Simulation summary

amorphous SiO2 dried to 1.4 free OH per nm², with strained Si atoms exposed, tricarbonyl(trimethylenemethane)ruthenium adsorbed on a full inhibitor layer of aniline (bound by aniline → C6H6N* + H*; 1.4 per nm²), less one molecule per cell,, 1.45 nm² of surface per supercell; r²SCAN+rVV10 (remark: not checked against measurements; one patch of a glass that a learned potential made; the slab has a lower form); non-dissociative adsorption energy (negative if bound): -0.67 eV